DFT results

compound, space group, functional, result
Ca2HoTaO6, P21/c, r²SCAN, me* along b 0.95 m₀; electron effective mass along a direction 12° from the reciprocal axis c* 1.0 m₀; effective electron mass at 12° to the a direction 1.3 m₀
rhombohedral RbNaGa2Cl8, "R-3, #148", r²SCAN+rVV10, mn* parallel to the (001) plane 0.55 m₀; me* along c 0.67 m₀